Computed values

compound & system & functional & r$_{min}$(Ta–Cu) measured from the solute [Å] & Bader charge on the Ta solute atom [e] & Hirshfeld spin moment of the Ta solute [μB] & V$_{Vor}$(Ta solute) [Å^3] \\
\hline
Ta-doped Cu Σ5 (210)[001] symmetric tilt grain boundary (fcc) & most stable site, solute coverage of 1 atom per 0.86 nm² & DFT-r2SCAN & 2.64 & 1.24 & 0.00 & 14.1 \\